DFT results

r²SCAN with HSE06 band edges run on ordered In0.5Al0.5P (space group P-4m2), Cr incorporated on the Al sublattice (remark: such peaks were too low in GaN; this method missed its lab check on levels) finished: free-to-bound emission peak (radiative hole capture, initial q = -1) = 0.98 eV
r²SCAN with HSE06 band edges run on Dy2O3 (space group Ia-3), interstitial Pd (remark: a lower state may be missing; such peaks were too low in GaN) finished: free-to-bound emission peak (radiative hole capture, initial q = 0) = 1.18 eV
r²SCAN with HSE06 band edges run on ferroelectric LiNbO3 (space group R3c), Bi incorporated on the Li sublattice (remark: an unsure finite-size correction; such peaks were too low in GaN) finished: PL peak position for radiative electron capture by the +4 charge state = 1.86 eV